{"formula": "Rh4TiW", "sg": "F-43m", "xc": "PET-OMat-S (machine-learned potential)", "remark": "without LO-TO splitting", "highest Γ-point phonon frequency [1/cm]": 365}
{"formula": "BCrLaO5", "sg": "P31", "xc": "DFT-r2SCAN", "maximum local spin moment [Bohr magnetons]": 1.890}